DFT results

formula, symmetry, case, functional, remark, result
amorphous Ga-Zn oxide (Ga:Zn = 1:2), -, "O atom (bonded to 1 Ga and 3 Zn; 2.73 Å from the defect) at interstitial H (charge -1; as H on metal; nearest metals Zn at 1.6 Å, Zn at 1.7 Å, Zn at 2.3 Å, Zn at 2.5 Å and Ga at 2.9 Å)", HSE06 on r2SCAN geometries, such values missed their lab check; a learned potential made the glass; usually not the lowest form at this charge, C_Q(¹⁷O) -3.02 MHz
monoclinic ZrO2, "P2_1/c, monoclinic", "Ta–Sc defect pair (TaZr–ScZr), charge +1, spin 1/2, about C1 symmetry, nucleus: Zr with 7 O at 2.06 to 2.23 Å, 2.2 Å from the atom with the most spin", DFT-HSE06, -, ⁹¹Zr quadrupole coupling constant CQ -26.8 MHz; asymmetry parameter of the electric-field-gradient (EFG) tensor 0.20; integrated spin magnetization in the atom's Voronoi volume -0.012 electrons; PAW-sphere s spin population of the atom -0.003 electrons; integrated p spin density inside the atomic PAW sphere -0.001 electrons; Nd↑ − Nd↓ in the atom's PAW sphere -0.009 electrons
bare bixbyite Y2O3(111), -, "ligand transfer O* + MoF6 → O-MoF5* + F*, which hands F to a top Y atom (originally bonded to 5 O), 1.94 nm² cell", rev-vdW-DF2//r2SCAN+rVV10, not checked against measurements, adsorption energy of the unreacted molecule (negative = exothermic) -2.83 eV
the reaction RuH(PF3)3* → Ru(PF3)3* + H* on Al/Ru-terminated RuAl(110), -, -, harmonic transition-state theory on r2SCAN+rVV10//rev-vdW-DF2, the same calculation in rev-vdW-DF2 missed its lab check on barriers; the saddle has no imaginary mode on a rigid slab; the slab's lower magnetic state isn't used, base-10 logarithm of the forward reaction rate constant in s⁻¹ at 200 °C 13.0; base-10 logarithm of the forward reaction rate constant in s⁻¹ at 300 °C 13.0; base-10 logarithm of the forward reaction rate constant in s⁻¹ at 400 °C 12.9; base-10 logarithm of the per-site reverse rate constant in s⁻¹ at 300 °C and unit coverages 10.1
(001)-oriented polar orthorhombic Hf0.5Zr0.5O2 (space group Pca2_1) between short-circuited titanium-terminated TiN(111) electrodes, -, "ordered-alloy film 8 cation planes thick, rock-salt TiN strained to match it, abrupt single-domain model, polarization from the cubic fluorite reference, top interface with Al taking the metal sites of the electrode's first plane, P pointing away from the top interface", r2SCAN+rVV10, not checked against measurements; the film became distorted at an interface, electric field across the film thickness (negative when opposing the polarisation) -2.5 MV/cm
layered hexagonal (held flat) Al0.75Sc0.25N with Si on 6.25% of the cation sites and compensating vacancies on 2.08% of the cation sites, -, "clamped to the wurtzite phase's (0001) plane at +2% biaxial strain, one quasi-random Al32Sc12Si3N48 cell", HSE06 on r2SCAN+rVV10 geometries, this method missed its lab check, calculated energy band gap (counting any defect levels) 3.04 eV
reaction Ni(Me-amd)2* → Ni(CH3NC(CH3)NCH2)(Me-amd)* + H* on Ni/Si-terminated NiSi(111) precovered with 2.6 Si per nm², -, "1.54 nm² cell, Me-amd: N,N'-dimethylacetamidinate", r2SCAN+rVV10//rev-vdW-DF2, the same calculation in rev-vdW-DF2 missed its lab check on clean surfaces' barriers; the surface itself rearranges; the saddle has no imaginary mode on a rigid slab; DFT didn't follow the whole path, transition-state energy relative to the adsorbed reactant 2.48 eV
bare Al(111) surface, -, "reaction H2O → OH* + H* (dissociative adsorption), periodic surface cell, 1.10 nm²", RPBE//r2SCAN+rVV10, not checked against measurements, "precursor-state adsorption energy before reaction (negative = bound) -0.06 eV; reaction energy relative to the separated reactants -0.15 eV; energy of reaction from isolated reactants to product, at the best site identified -0.33 eV"
"atomically adsorbed hydrogen on N(CH3)2-covered Al3Ti(110) (Al-terminated, initial N(CH3)2 coverage 3.6/nm²)", -, cell cross-section 1.4 nm^2, rev-vdW-DF2, -, adsorbate net charge from Bader charge analysis -0.77 e; ΔΦ_ads -0.01 eV; wavenumber of the stiffest harmonic adsorbate mode 1370 cm-1
reaction AlCl3* → AlCl2* + Cl* on Al-terminated θ-CuAl2(001) precovered with 2.2 dmap per nm², -, "1.83 nm² cell, dmap: 1-dimethylamino-2-propoxide", r2SCAN+rVV10//rev-vdW-DF2, "the same calculation in rev-vdW-DF2 missed its lab check on clean surfaces' barriers; the layer rearranges into a higher form than its reference, and a lower one may exist", TS energy vs. gas-phase reactant -1.63 eV
amorphous gallium-zinc oxide (2:1 Ga:Zn), -, "O atom (bonded to 2 Ga and 1 Zn; 2.60 Å from the defect) at an O vacancy with one H 3.6 Å away (charge -1; as H on metal; the missing O was bonded to 2 Ga and 1 Zn; the metals nearest to the vacant site are Ga at 1.5 Å, Ga at 1.6 Å, Zn at 2.1 Å, Ga at 3.2 Å and Ga at 3.2 Å)", DFT-r2SCAN, such values missed their lab check; a learned potential made the glass; metals trap two of the electrons; includes a lasting rearrangement of the glass, C_Q(¹⁷O) 5.56 MHz; EFG tensor asymmetry 0.39
"OH adsorbed on GaAs(110), with one OH on each top Ga and one H on each top As", -, "coverage 0.74 per nm², intact", r2SCAN+rVV10, "the surface is metastable, as it has a lower form; at best metastable, as a reacted form is lower in r2SCAN+rVV10; a bond of the surface opens", "length of the shortest adsorbate-to-surface O-Ga bond 1.85 Å; shortest hydrogen bond (O-H···O), adsorbate H to acceptor 1.85 Å; largest adsorption-induced change in O-H bond length 0.011 Å"
As_2O≡Ga• defect near the interface of Al2O3 on cation-ended In0.5Ga0.5As(001), -, "0.5 Å into the In0.5Ga0.5As from interface 1, the upper cation-terminated (001) face of In0.5Ga0.5As against Al2O3, total charge 0, reaction: among the atoms of Ga-H + HCl, a step that breaks Cl-H and forms In-Cl, Al-O and H-H", DFT-r2SCAN, one path at one site in one model; a more direct path may be much lower; the H2 is bound to the site; the products have a lower arrangement; not checked against measurements, reverse activation energy 0.06 eV
the first transition state in the aqueous cleavage of the Si-N bond of Si(NH2)2(OH)-NHSiH3 (a cluster model of silicon nitride) by water, -, "1 further explicit water, in pure water, associative path; at this point: Si-O forms and 2 H transfers", ωB97M-V/SMD//B3LYP-D4, -, Si-N WBO (bond to leaving group) 0.73; intrinsic atomic orbital partial charge on the central silicon atom 1.75 e; charge of the departing N atom in the intrinsic atomic orbital basis -1.20 e; Wiberg bond order (WBO) of the forming silicon–oxygen bond 0.30
P21/c monoclinic phase of Hf0.75Zr0.25O2 with Ca dopants at 6.25% of cation sites and charge-neutralizing O vacancies at 3.12% of sites, -, "fully relaxed Hf23Zr7Ca2O62 supercell, one special quasi-random structure", r2SCAN+rVV10, -, mean qB(Ca) 1.58 e; mean qB(Hf) 2.72 e; mean qB(Zr) 2.67 e; mean qB(O) -1.36 e
reaction Mo((CH3)3CN)2(N(CH3)2)2* → Mo((CH3)3CN)(N(CH3)2)2* + (CH3)3CN* on Mo(321) precovered with 3.0 N(CH3)2 per nm², -, cell cross-section 1.67 nm^2, harmonic transition-state theory on optB88-vdW//rev-vdW-DF2, "the same calculation in rev-vdW-DF2 missed its lab check on clean surfaces' barriers; the saddle has no imaginary mode on a rigid slab; any barrier to entering the layer is left out; may be too fast, as any rise to the separated fragments isn't counted", log10 of the unblocked reaction probability per gas-surface encounter at 300 °C (no blocking by the layer) -21.3